First-principles data

Calculations on Si2GeC [#115] with SCAN (remark: doubtful: it includes the strain energy of another functional's geometry) yield an energy of mixing ΔE_mix (reference states: SiC and SiGe, both in space group F-43m) of 448.8 meV/atom.